Calculations on (111)-oriented silicon with a mixed monolayer (⅓ OH, ⅔ I) under an applied strain of −1% with VASP (PBE) yield a grafting energy of -0.493 eV per site and an ionization potential of 4.89 eV.
Calculations on Na3BaLaO4 (P21/m, no. 11) with r2SCAN meta-GGA yield an enthalpy of formation of -2.32 eV per atom.
With r2SCAN+rVV10, we obtain for Rh2TlP2 (I4/mmm, no. 139) a net magnetization of 0.00 μ_B/atom.
Calculations on the Ca-doped Au Σ11(113) grain boundary with our DFT code (PBE) yield a grain boundary energy of 0.024 J/m², a work of separation W_sep of 1.66 J/m², a segregation energy of the most weakly bound solute of -0.178 eV and a grain boundary expansion of 0.681 Å.
With our DFT code (PBEsol), we obtain for HfO2: polar orthorhombic HfO2 with 2 H added, in charge state +2, structure 782548 an energy relative to the initial configuration of -0.72 eV.
With our DFT code (r2SCAN), we obtain for niobium-doped MoSe2 with a dopant concentration of 10^20.6 cm⁻³, grown at 800 °C and anion share 0.3 a log10 hole carrier concentration (cm-3) of 20.60, an acceptor binding energy of 0.0840 eV and a dopant chemical potential relative to saturation of -0.0881 eV.
Calculations on LiPbBr3 (R3c, no. 161) with r2SCAN+rVV10 yield an enthalpy of formation of -1.30 eV per atom.
With r2SCAN+rVV10, we obtain for the (10-14) surface of SrZrN2 (R-3m) a surface energy per unit area of 0.98 J/m².
With GGA-PBE, we obtain for PaAs2 (P4/nmm, no. 129) a net magnetization of 0.00 μ_B/atom.
With r2SCAN meta-GGA, we obtain for CsCl-type ZrOs a crystallographic density Dx of 13.33 g/cm^3, a cohesive energy of 7.49 eV per atom and an electronic DOS g(EF) of 0.185 per eV per atom.
With r2SCAN meta-GGA, we obtain for U2SiSb (C2/m, no. 12) a calculated Eg of 0.00 eV.
Calculations on H–Si–O–Si–OCH3 dimers with GGA-PBE yield a strain and steric energy penalty of 0.01 eV per dimer and an E_ion of 4.10 eV.
Calculations on Cu2Sb-type MnAlGe (P4/nmm) with r2SCAN meta-GGA yield a net magnetization of 0.80 μ_B/atom. As measured, MnAlGe (P4/nmm) has a saturation moment per atom of 0.567 μB (Cu2Sb type).
Calculations on the system SnHCl3 with VASP (PBE-MBD) yield a lattice energy of the crystal (UL) of 50.3 kJ mol⁻¹ and a molar volume V/n of 82.4 cm³/mol.
Calculations on CsIrGe (P4/nmm, no. 129) with GGA-PBE yield an average volume per atom of 37.3 A^3/atom.
With GGA-PBEsol, we obtain for ZrIr2Si2 (I4/mmm, no. 139) a net magnetization of 0.00 μ_B/atom.